Computed values

[HSE] Ge3C (P3m1, #156): calculated E_gap = 0.0 eV